Computed values

compound & case & functional & remark & result \\
\hline
aqueous conversion of [Bi(C2H4NO2)(OH)(H2O)3]⁺ (pentagonal pyramidal, singlet, ligand bound by 1 amine N and 1 carboxyl O) to [Bi(C2H4NO2)(OH)(H2O)2]⁺ (square pyramidal, singlet, ligand bound by 1 amine N and 1 carboxyl O) & balanced by liquid water; ligand, in any protonation state: glycinate & r²SCAN-D4/SMD//B3LYP-D4 with no outer waters & not checked against measurements & ΔG⦵ at 25 °C -2.9 kJ/mol \\
oxygen vacancy with Cl added, close to the interface between SiO$_{2}$ and Si$_{3}$N$_{4}$ & 0.2 angstroms inside the Si$_{3}$N$_{4}$ (amorphous) from interface 1 & HISS & one site in one model; the carrier is trapped on other atoms nearby; the defect moves or rebonds away from this site; not checked against measurements & binding energy of Cl relative to a free Cl atom (positive if bound), charge state -1 before and after binding 3.19 eV; energy required to remove the Cl atom to a free atom, with the Fermi level at the CBM of amorphous Si$_{3}$N$_{4}$ 3.19 eV \\